| Formula | System | Functional | Remark | Result |
|---|---|---|---|---|
| gas-phase reaction InEt3 + H2O → InEt2(OH) + C2H6 | - | PBE0-D3(BJ) | not checked against measurements | enthalpy change of the reaction at 298 K -74.8 kJ mol⁻¹; ΔS_rxn at 298 K and 1 bar 2 J/(mol K) |
| chlorine adatom on platinum (111) | - | r2SCAN+rVV10 | not checked against measurements; the program warned about an electronic state | adatom adsorption energy, E_ads = E(slab+atom) − E(slab) − E(atom) -2.995 eV |
| InGaZnO4 in the amorphous phase | O atom (bonded to 2 In and 2 Zn; 2.81 Å from the defect) at interstitial H (charge +1; as a hydroxyl; nearest metals Zn at 2.2 Å, Zn at 2.4 Å, Zn at 2.7 Å, In at 2.7 Å and In at 2.9 Å) | HSE06 on r2SCAN geometries | such values missed their lab check; a learned potential made the glass | electric quadrupole coupling constant C_Q of the O-17 nucleus -2.53 MHz |
| gaseous MoO2F | name: fluorodioxomolybdenum | ωB97X-D3(BJ) | - | harmonic frequency ω_1 (of 6 modes, lowest first) 139 1/cm; harmonic frequency ω_2 (of 6 modes, lowest first) 220 1/cm; harmonic frequency ω_3 (of 6 modes, lowest first) 347 1/cm; harmonic frequency ω_4 (of 6 modes, lowest first) 693 1/cm; harmonic frequency ω_5 (of 6 modes, lowest first) 1038 1/cm; harmonic frequency ω_6 (of 6 modes, lowest first) 1091 1/cm |
| clean GaAs(001)-(2×4)β2 | reaction PH3(g) → PH2* + H* (dissociative adsorption; PH2 goes to the Ga atom and H to the As atom) at a threefold atom at the trench's edge and the dimer atom that it bears (bare Ga and bare As), 2.55 nm² surface cell | HSE06-D3(BJ)//r2SCAN+rVV10 | not checked against measurements | E_ads before reaction (negative = bound) -0.97 eV; reaction energy relative to the separated reactants -0.94 eV |
| amorphous WN with one added Ga atom | largest interstitial voids as initial sites, relaxed, arithmetic mean over sites | DFT (r2SCAN) | a learned potential made the glass | q_Bader(Ga) at the energy minimum 0.92 e; Bader volume of Ga at its equilibrium site 11.4 Å3; μ(Ga) at the equilibrium site 0.0 μ_B; nearest-neighbour distance from Ga at its equilibrium position 2.01 Å |
| amorphous In-Zn oxide (In:Zn = 1:3) | In atom (neighbours O at 2.14, 2.17, 2.17, 2.21 and 2.26 Å; nearest metal Zn at 3.14 Å; 2.0 Å from the defect) with the most spin in its sphere at an O vacancy (charge +1; the missing O was bonded to 2 In and 2 Zn; nearest metals In at 2.0 Å, Zn at 2.4 Å, In at 2.5 Å, Zn at 2.7 Å and Zn at 2.8 Å) | LAK on r2SCAN geometries | not checked against measurements; a learned potential made the glass; it may ionize in a larger cell; the isotropic part lacks core polarization; this form is never the stable one in HSE06 | ¹¹⁵In isotropic hyperfine coupling constant 1987 MHz; ¹¹⁵In hyperfine coupling tensor principal component (smallest in magnitude) 1923 MHz; principal ¹¹⁵In hyperfine coupling constant of intermediate magnitude 1927 MHz; ¹¹⁵In HFCC (largest-magnitude principal component) 2112 MHz |
| non-crystalline Ga-Zn oxide of metal composition Ga:Zn = 1:5 | Zn atom (bonded to 4 O; 3.73 Å from the defect) at an O vacancy holding one H (charge -1; as H on metal; the missing O was bonded to 4 Zn; nearest metals Zn at 1.7 Å, Zn at 2.1 Å, Zn at 2.2 Å, Zn at 2.7 Å and Ga at 3.1 Å) | DFT (r2SCAN) | not checked against measurements; a learned potential made the glass; it may ionize in a larger cell; metals trap two of the electrons, and in HSE06 such forms are almost never as stable as charge +1; without the cell's charged background, about 0.2 eV higher per unit of positive charge; with the core hole its sign may differ | Zn 1s binding energy shift in the initial-state approximation, relative to the Zn mean in the pristine film 0.29 eV; initial-state Zn 1s core-level shift (CLS) from the same atom's binding energy in the pristine structure 0.08 eV |
| gas-phase dissociative ionization e⁻ + Sb(vinyl)Cl2 → Sb(vinyl)Cl⁺ + Cl + 2 e⁻ | - | r2SCAN-D4//ωB97X-D3(BJ) | not checked against measurements | thermochemical onset at 0 K 11.16 eV |
| near-interface V_N, Si3N4 on the polar faces of Al0.25Ga0.75N | N-face (000-1) Al0.25Ga0.75N/a-Si3N4 interface 2, site 4.0 Å into the Si3N4, bonded to 3 Si | DFT (r2SCAN) | one site in one model; the defect moves or rebonds away from this site; the same calculation in HSE06 missed its lab check | Fermi level position above the Al0.25Ga0.75N VBM where the stable charge state changes between +1 and -1 2.73 eV |
| surface-fluorinated α-Al2O3(0001), 15.3 F nm⁻² | ligand transfer F* + BCl3 → Cl* + BFCl2, which hands Cl to a top Al atom (originally bonded to 3 O and 3 F; already with 2 Cl in place of as many F), 1.37 nm² surface cell | r2SCAN+rVV10 | not checked against measurements; a state may be metastable | E_rxn for the most stable form of the surface found, isolated reactants to isolated products 0.83 eV |
| Ag at the (10-11)[1-210] symmetric tilt grain boundary in hcp Ru | one solute atom per 0.66 nm² | DFT-PBEsol | the same calculation in r2SCAN missed its lab check | energy change on moving the solute from a substitutional site in bulk Ru to the most stable segregation site -0.29 eV |
| c-Si | Cr on a lattice site (CrSi), charge -1, spin 3/2, about C3v symmetry, nucleus: Cr with 4 Si at 2.43 Å, part of the defect and with the most spin | DD-PBE0 on HSE06 geometries | - | spin-up minus spin-down electron count in the atom's Voronoi cell 3.253 electrons |
| H_i in a-Ga2O3 | 180-atom model no. 4 | HSE06 (relaxed in HSE06) | a learned potential made the glass; the activation energy is too high, to judge by measurements | long-range diffusion barrier relative to the most stable site, q = +1 1.30 eV |
| wurtzite GaN | Co at an interstitial site (Co_{i}), charge +1, spin 1, about C3v symmetry, nucleus: Ga with 4 N at 1.94 to 1.96 Å, 3.81 Å from the atom with the most spin, mean of 3 alike | DD-PBE0 on HSE06 geometries | the isotropic part lacks core polarization | isotropic hf interaction constant a of ⁶⁹Ga -0.79 MHz; dipolar hyperfine coupling T(⁶⁹Ga) (A∥ = A_iso + 2T) -0.34 MHz |
| gaseous SeMe(NHMe) | name: methyl(methylamido)selenium | r2SCAN-D4//ωB97X-D3(BJ) | not checked against measurements; the ion is at best metastable | electron affinity (adiabatic, anion in loosely held pieces) 0.11 eV; negative-ion vertical detachment energy (ion made up of loosely held fragments) 2.13 eV |
| gas-phase reaction [GaCl]2 → 2 GaCl | - | a collision-limit estimate on CCSD(T)//PBE0-D3(BJ) | not checked against measurements | upper-bound log10 k(p→∞) at 200 °C, with k in s⁻¹ 9.9; upper-bound log10 k(p→∞) at 300 °C, with k in s⁻¹ 11.0; upper-bound log10 k(p→∞) at 400 °C, with k in s⁻¹ 11.8 |
| atomic N adlayer on Al/Ni-terminated NiAl(110) | surface cell area 0.94 nm² | r2SCAN+rVV10//rev-vdW-DF2 | not checked against measurements; the surface itself rearranges; at best metastable in rev-vdW-DF2 | adlayer formation energy per adsorbate at 12.8/nm², with gas-phase N2 as the reference state -0.16 eV; adlayer formation energy per adsorbate at 13.8/nm², with gas-phase N2 as the reference state -0.11 eV |
| Na adatom on freestanding 1H-MoS2 (monolayer) with one Mo atom substituted by Nb | - | r2SCAN+rVV10 | this method missed its lab check | binding energy at the most stable site, relative to the free atom (positive = bound) 3.35 eV; ΔETS for atom permeation, referenced to the gas-phase atom 5.93 eV; ΔE at the most stable site vs. bulk Na -2.22 eV; ETS for penetration vs. bulk Na 7.06 eV; energy of the most strongly bound site measured from the adatom state on the pristine sheet -1.86 eV; transition-state energy for passing through the sheet, relative to an adatom on the pristine sheet 7.42 eV |
| tetragonal (P42/nmc) ZrO2 with Si on 6.25% of the cation sites and Ti on 6.25% of the cation sites | stress-free, one quasi-random Zr28Si2Ti2O64 cell | r2SCAN+rVV10 | this method missed its lab check; the tetragonal cell is distorted, and is tetragonal only on average; the cell is held, and may deform if free | one third of the trace of the static dielectric tensor at fixed strain 45.5; lowest principal static κ at fixed strain 19.3; middle eigenvalue of the static dielectric tensor at fixed strain 49.7; largest principal static relative permittivity ε^S 67.6 |
| Si0.5Ge0.5(001) 2×1 surface with spectator H adatoms away from the reaction site, its in-plane lattice fixed to that of Si (−2.0% strain) | reaction SiHCl3(g) → SiHCl2* + Cl* (dissociative adsorption) at the two atoms of one dimer (bare Ge and bare Ge), 2.36 nm² surface cell | transition-state theory on rev-vdW-DF2//r2SCAN+rVV10 | r2SCAN+rVV10 missed its lab check on barriers; one random arrangement of the alloy | log₁₀ of the first-order rate constant for reaction from the adsorbed state, in s⁻¹, at 800 °C 9.1; log₁₀ of the first-order rate constant for reaction from the adsorbed state, in s⁻¹, at 1000 °C 9.5 |
| a shorted capacitor of polar (Pca21) HfO2 (001) between Si-ended NiSi2(001) electrodes | 8 cation planes thick, fluorite-type NiSi2 strained to fit the film, abrupt single-domain model, polarization counted from cubic fluorite, at the interface that the polarization points away from | r2SCAN+rVV10 | not checked against measurements; the electrode is strained by up to 6.7%; an electrode reconstructed | d(outermost film cations–first electrode plane) 2.83 Å; buckling Δz of the first electrode plane 0.11 Å; electrode Bader charge (half nearest the interface) 4.00 e/nm²; mean Bader charge on the outermost oxygen atoms of the film -1.48 e; z(outermost O) − z(outermost cations) in the film (z pointing outward) 1.23 Å |
| reaction TiCl* + H* → Ti* + HCl* on Si-terminated C54-TiSi2(111) | - | RPBE//rev-vdW-DF2 | this method puts whole depositions too far uphill | reaction energy for separately adsorbed reactants and products 2.06 eV |
| vapor-phase conversion of TiF4 and Al(CH3)2Cl into TiClF3 and Al(CH3)2F by exchange of ligands | - | PBE0-D3(BJ)//ωB97X-D3(BJ) | not checked against measurements | ΔH of reaction at 298 K 6.4 kJ mol⁻¹ |